r²SCAN gives CsTi2SbO6 (R3, rhombohedral) a net magnetic moment of 0.00 μB per atom.
r²SCAN predicts that the (10-10) surface of Ba8PtHf7O24 (P-3m1) has a surface energy of 1.32 J/m².
G0W0@r2SCAN (with r2SCAN's spin-orbit coupling added) gives thallium lanthanum oxide (TlLaO3) (Pnma, orthorhombic) a calculated least direct gap by G0W0 with spin-orbit coupling of 2.04 eV and a calculated excess of the least direct gap over the band gap by G0W0 with spin-orbit coupling of 0.00 eV.
G0W0@r2SCAN predicts that intermetallic NbAl4 (Cmcm, orthorhombic) (start: r²SCAN) has a lifetime of electrons at 2 eV by G0W0 of 7.2 fs, an inelastic mean free path of electrons at 2 eV by G0W0 of 3.1 nm, a lifetime of holes at 2 eV by G0W0 of 8.5 fs, an inelastic mean free path of holes at 2 eV by G0W0 of 3.7 nm and an inelastic mean free path of electrons at 5 eV by G0W0 of 1.0 nm.